First-principles data

formula; system; theory; shortest nonbonded Ga···H distance between adsorbate Ga and surface H [Å]
GaEt3 adsorbed on 4H-SiC(0001), with one H on each top Si atom; molecular adsorption, coverage 1.02 nm⁻²; r2SCAN+rVV10; 2.64